Simulation summary

Formula & Symmetry & Case & lab value & Method & v$_L$ (polycrystal) [km/s] & Polycrystalline shear wave velocity [km/s] & Debye temperature from elastic constants [K] \\
\hline
ZnLu$_2$S$_4$ (zinc lutetium sulfide) & #227 & - & - & PET-OMAD-S (machine-learned potential) & 4.273 & 2.071 & 248.2 \\
cubic perovskite lead metagermanate & - & - & - & DFT (PBE) & 5.700 & 3.353 & 485.8 \\
AlAgCu$_2$ intermetallic & #164 & - & - & DFT (PBEsol) & 4.886 & 2.368 & 330.9 \\
zincblende cadmium sulphide & #216 & - & CdS (P63mc): longitudinal speed of sound 4.5 km/s (single crystal, 300 K, piezoelectrically active mode), transverse speed of sound 1.8 km/s (300 K), Debye temperature 216 K (calorimetric, low-temperature limit, T = 0; Mn impurity present) & PET-OMat-S (machine-learned potential) & 4.123 & 2.000 & 225.4 \\
rock-salt HfN & Fm-3m & - & Debye temperature 291 K (NaCl type, 298 K, diffraction, X-ray Debye-Waller factors) & PET-OMAD-S (machine-learned potential) & 5.830 & 3.379 & 496.5 \\
TaAl$_{12}$ intermetallic & #204 & - & - & SevenNet-0 (machine-learned potential) & 5.574 & 2.540 & 332.3 \\
rocksalt lead(II) sulfide & #225 & pressure: 4 GPa & PbS (Fm-3m) at ambient pressure: Debye temperature 228 K; PbS (NaCl type, Fm-3m) at ambient pressure: longitudinal speed of sound 3460 m/s, transverse speed of sound 1.91 km/s & WC & 4.012 & 2.167 & 247.9 \\
SnSTe & F-43m & on the lattice of MoSTe & - & DFT (PBEsol) & 4.278 & 1.558 & 188.8 \\